Simulation summary

Na₂CaCdAs₂ (sodium calcium cadmium arsenide) (space group Pmc2₁)
functional: HSE06 with spin-orbit coupling
HSE06 single-axis weight of the spin polarisation at the bottom of the conduction band: 61 %
HSE06 spin-splitting energy ΔE at the CBM: 0.000 meV
HSE06+SOC band gap: 0.80 eV
uniaxial share of the spin texture around the valence band maximum, calculated with HSE06: 100 %
HSE06 spin-splitting energy ΔE at the VBM: 31 meV
CBM Rashba splitting coefficient calculated with HSE06: 0.09 eV Å